Task: estimate the r2SCAN+rVV10 result for As/Te site exchange in orthorhombic AsLaTe (No. 62) (charge: 0).
Answer: E_f (close antisite pair) 1.04 eV

Task: estimate the r2SCAN meta-GGA result for Ca/Mg site exchange in diopside (calcium magnesium metasilicate) (No. 15) (charge: 0).
Answer: E_f (close antisite pair) 1.51 eV

Q: What does r2SCAN meta-GGA give for Bi/Ca site exchange in orthorhombic AsBiCa₂O₆ (No. 36) (charge: 0)?
A: The E_f (close antisite pair) is 0.85 eV.

Q: What does r2SCAN meta-GGA give for Co and Ge on each other's sites in BaCo2Ge2 (I4/mmm) (charge: 0) (remark: ends as another defect, in which an exchanged atom lies far from the site that it was given)?
A: The E_f (close antisite pair) is 2.53 eV.

Task: estimate the r2SCAN meta-GGA result for Se/V site exchange in monoclinic Se₃V₂ (No. 11) (charge: 0) (remark: ends as another defect, in which an exchanged atom lies far from the site that it was given).
Answer: E_f (close antisite pair) 6.48 eV

Q: What does r2SCAN meta-GGA give for C/Mo site exchange in orthorhombic dimolybdenum carbide (charge: 0) (remark: ends as another defect, in which an exchanged atom lies far from the site that it was given)?
A: The E_f (close antisite pair) is 9.50 eV.

Q: What does r2SCAN meta-GGA give for Sr and Ta on each other's sites in SrTa4O11 (P6322) (charge: 0)?
A: The E_f (close antisite pair) is 4.56 eV.

Q: What does r2SCAN meta-GGA give for Si/W site exchange in tetragonal tungsten disilicide (No. 139) (charge: 0)?
A: The E_f (close antisite pair) is 6.08 eV.

Task: estimate the r2SCAN meta-GGA result for La/Zn site exchange in orthorhombic La₂O₄Zn (No. 62) (charge: 0) (remark: ends as another defect, in which an exchanged atom lies far from the site that it was given).
Answer: E_f (close antisite pair) 2.55 eV

Task: estimate the r2SCAN+rVV10 result for Al/Ga site exchange in tetragonal ordered Ga₀.₅Al₀.₅Sb (No. 122) (charge: 0).
Answer: E_f (close antisite pair) -0.01 eV

Task: estimate the r2SCAN meta-GGA result for Ca/Mo site exchange in monoclinic B₃CaMo (No. 11) (charge: 0).
Answer: E_f (close antisite pair) 3.07 eV

Q: What does r2SCAN+rVV10 give for As and Ba on each other's sites in anti-Ruddlesden–Popper Ba4As2O (I4/mmm) (charge: 0)?
A: The E_f (close antisite pair) is 5.44 eV.

Task: estimate the r2SCAN meta-GGA result for Ga/Pd site exchange in monoclinic Ca₂GaPd₂ (No. 15) (charge: 0).
Answer: E_f (close antisite pair) 0.98 eV

Q: What does r2SCAN+U give for Cr/Sr site exchange in tetragonal CrO₁₀Si₄Sr (No. 130) (charge: 0) (remark: ends as another defect, in which an exchanged atom lies far from the site that it was given)?
A: The E_f (close antisite pair) is 2.49 eV.

Task: estimate the r2SCAN meta-GGA result for Cd/Mg site exchange in orthorhombic ordered Mg₀.₇₅Cd₀.₂₅O (No. 31) (charge: 0).
Answer: E_f (close antisite pair) 0.17 eV

Task: estimate the r2SCAN meta-GGA result for O/P site exchange in CrVO4-type indium phosphate (No. 63) (charge: 0) (remark: ends as another defect, in which an exchanged atom lies far from the site that it was given).
Answer: E_f (close antisite pair) 12.22 eV